Calculated properties

ZnNa2Po2 (Ibam); r²SCAN+rVV10 shifted to the HSE06 gap; RI at 589 nm (along a) 3.12; refractive index at 589 nm for light polarized along b 3.20; refractive index at 589 nm for light polarized along c 3.30
HfCaO3 (P4/mbm); r²SCAN shifted to the HSE06 gap; ordinary refractive index at 589 nm 1.98; refractive index at 589 nm for light polarized along c 2.00
Sn2MgSrCl8 (P2/m); r²SCAN+rVV10 shifted to the HSE06 gap; principal refractive index at 589 nm (axis inclined 40° to c) 1.97; refractive index at 589 nm in a direction 40° from the a axis 2.00; refractive index at 589 nm for light polarized along b 2.02
C16H21NOTi (P-1); r²SCAN+rVV10 shifted to the HSE06 gap; principal refractive index at 589 nm (axis inclined 11° to c) 1.72; principal refractive index at 589 nm (31° from b) 1.88; refractive index at 589 nm in a direction 45° from the a axis 2.00
In2S3 (Cc); r²SCAN+rVV10 shifted to the HSE06 gap; refractive index n for 589 nm light polarised nearly normal to the b–c plane 2.54; refractive index at 589 nm for light polarized along b 2.56; principal refractive index at 589 nm (axis inclined 9° to c) 2.64; vs experiment: In2S3 (γ, P-3m1): refractive index = 2.84 (300 K, Sb-doped)
KSmSeS (R3m); r²SCAN+rVV10 shifted to the HSE06 gap; ordinary refractive index at 589 nm 2.42; refractive index at 589 nm for light polarized along c 2.25
FeBr2·4H2O (P21/c); r²SCAN+U+rVV10 shifted to the HSE06 gap; refractive index at 589 nm for light polarized along b 1.66; refractive index at 589 nm for light polarized along c 1.70; RI (589 nm, ⊥ bc plane) 1.74
NdPrLa2O4Se3 (Amm2); r²SCAN shifted to the HSE06 gap; RI at 589 nm (along a) 4.30; refractive index at 589 nm for light polarized along b 2.40; refractive index at 589 nm for light polarized along c 2.31
PuCs2O5 (P4/mmm); r²SCAN+rVV10 shifted to the HSE06 gap; ordinary refractive index at 589 nm 1.97; refractive index at 589 nm for light polarized along c 2.09
AcI2F (R3m); r²SCAN+rVV10 shifted to the HSE06 gap; ordinary refractive index at 589 nm 2.04; refractive index at 589 nm for light polarized along c 2.10
MoRbCsS4 (P21/m); r²SCAN+rVV10 shifted to the HSE06 gap; principal refractive index at 589 nm (axis inclined 3° to c) 2.46; refractive index n for 589 nm light polarised nearly normal to the b–c plane 2.54; refractive index at 589 nm for light polarized along b 2.56
CuRb5Cl6 (C2/m); r²SCAN+rVV10 shifted to the HSE06 gap; principal refractive index at 589 nm (axis inclined 52° to c) 1.57; refractive index at 589 nm for light polarized along b 1.57; refractive index at 589 nm in a direction 35° from the a axis 1.60
Bi2HgK2Cs2 (R-3m); r²SCAN shifted to the HSE06 gap+SOC; ordinary refractive index at 589 nm 2.59; refractive index at 589 nm for light polarized along c 4.28
IrGaLaO6 (P-31c); r²SCAN shifted to the HSE06 gap; ordinary refractive index at 589 nm 3.42; refractive index at 589 nm for light polarized along c 2.83
Zn2Rb2Te2S (C2/m); r²SCAN+rVV10 shifted to the HSE06 gap; refractive index n for 589 nm light polarised almost normal to the a–b plane 2.40; refractive index at 589 nm in a direction 9° from the a axis 2.43; refractive index at 589 nm for light polarized along b 2.59
C4H6O7Sr (P21); r²SCAN+rVV10 shifted to the HSE06 gap; principal refractive index at 589 nm (axis inclined 25° to c) 1.59; refractive index at 589 nm in a direction 17° from the a axis 1.59; refractive index at 589 nm for light polarized along b 1.60
Zn3AsICl2 (Pm); r²SCAN+rVV10 shifted to the HSE06 gap; refractive index at 589 nm in a direction 20° from the a axis 2.20; principal refractive index at 589 nm (axis inclined 15° to c) 2.33; refractive index at 589 nm for light polarized along b 2.38
Mn2V3WP6O24 (P1); r²SCAN+U shifted to the HSE06 gap; principal refractive index at 589 nm (axis inclined 43° to c) 1.89; principal refractive index at 589 nm (axis inclined 49° to c) 1.91; principal refractive index at 589 nm (27° from b) 1.92
TiVP2O8 (P1); r²SCAN+U shifted to the HSE06 gap; principal refractive index at 589 nm (axis inclined 34° to c) 1.83; refractive index at 589 nm in a direction 54° from the a axis 1.95; principal refractive index at 589 nm (55° from b) 1.96
C8H2O3Br2 (P-1); r²SCAN+rVV10 shifted to the HSE06 gap; principal refractive index at 589 nm (24° from b) 1.56; refractive index at 589 nm in a direction 43° from the a axis 2.11; principal refractive index at 589 nm (axis inclined 54° to c) 2.23
C10H15NO2S (P21); r²SCAN+rVV10 shifted to the HSE06 gap; refractive index at 589 nm in a direction 9° from the a axis 1.65; refractive index at 589 nm for light polarized along b 1.81; refractive index n for 589 nm light polarised almost normal to the a–b plane 1.84
LiCmTi2O6 (Pmc21); r²SCAN shifted to the HSE06 gap; RI at 589 nm (along a) 2.24; refractive index at 589 nm for light polarized along b 2.29; refractive index at 589 nm for light polarized along c 2.21
Rb3IrO4 (I4/mmm); r²SCAN shifted to the HSE06 gap; ordinary refractive index at 589 nm 2.27; refractive index at 589 nm for light polarized along c 1.69
BaF3 (R-3m); r²SCAN shifted to the HSE06 gap; ordinary refractive index at 589 nm 1.55; refractive index at 589 nm for light polarized along c 3.20